DFT results

| Formula | Symmetry | System | Method | Remark | Result | experiment |
|---|---|---|---|---|---|---|
| 3R-tungsten disulfide | No. 160 | - | HSE06@PBE | - | calculated smallest direct gap 2.454 eV | smallest direct gap = 2.06 eV (3R, 77 K, A exciton transition energy, exciton binding not added) |
| ordered Ta0.25Nb0.75O2 | No. 65 | (100)-oriented surface, t_film = 3.5 Å | DFT-PBEsol | - | mean nearest-neighbour distance 1.969 angstrom; geometric slab thickness excluding atomic radii 2.582 angstrom; minimum atomic pair distance r_min 1.936 angstrom | - |
| TlVC2 | R3m | neutral Tl vacancy, 28-atom cell | DFT-PBE | - | average outward relaxation of the first-neighbor shell around the defect 0.087 angstrom; largest displacement of a host atom 0.310 angstrom | - |
| ordered MgS0.75Te0.25 | No. 156 | (11-20)-oriented surface, t_film = 6.2 Å | rSCAN | doubtful: it includes the strain energy of another functional's geometry | surface energy γ 0.50 J m⁻² | - |
| Ni3Pt2 | - | (100) surface slab, thickness ≈ 8 Å, indexed as {211} in the underlying cubic cell | DFT-PBE | - | unit cell dimension a 2.691 angstrom; b lattice parameter 6.455 angstrom; mean nearest-neighbour distance 2.556 angstrom; z_max − z_min of the atomic positions 6.484 angstrom | - |
| SnHgNa2 | No. 216 | - | DFT-PBEsol | - | DOS near EF (about ±0.4 eV) 0.189 states/eV per atom | - |
| NbTaC | No. 156 | (11-20)-oriented surface, t_film = 6.2 Å | DFT-PBE | doubtful: it includes the strain energy of another functional's geometry | surface energy γ 3.37 J m⁻² | - |
| AlIn5Sb6 | No. 25 | neutral oxygen interstitial (O_i), 24-site supercell | DFT (r2SCAN) | - | calculated largest eigenvalue gap in the neighborhood of the Fermi level 0.383 eV; calculated energy of the lowest unoccupied state relative to the highest occupied state 0.383 eV | - |
| calcite CaCO3 | R-3c | neutral Ca vacancy, 40-atom cell, from the pure elements | MACE-MPA-0 (machine-learned potential) | - | energy of formation 8.81 eV | - |
| InY2 | No. 194 | - | vdW-DF-C09 | - | DOS near EF (about ±0.2 eV) 1.335 states/eV per atom | - |
| HfSn3Se8 | P-3m1 | sheet, 1 layer | PBE+D3(BJ) | - | conduction band minimum below the vacuum level 5.66 eV | - |
| ordered GeSe0.5Te0.5 | No. 8 | - | optB88-vdW | - | calculated largest eigenvalue gap in the neighborhood of the Fermi level 0.325 eV; calculated energy of the lowest unoccupied state relative to the highest occupied state 0.325 eV | - |
| SnCdGe2Te2 | No. 160 | nanosheet, number of layers: 2 | PBE+D3(BJ) | - | mean nearest-neighbour distance 2.697 angstrom; z_max − z_min of the atomic positions 21.30 angstrom; average interlayer spacing 12.00 angstrom | - |
| BiRbO3 | No. 221 | - | DFT-PBEsol | - | incompressibility 90 GPa | - |
| rutile TiO2 | P42/mnm | - | WC | - | calculated electronic band gap 1.79 eV | band gap = 3.0 eV (rutile) |
| In4K | No. 139 | (100)-oriented surface, t_film = 7.4 Å | DFT (LDA) | doubtful: it includes the strain energy of another functional's geometry | surface energy γ 0.57 J m⁻² | - |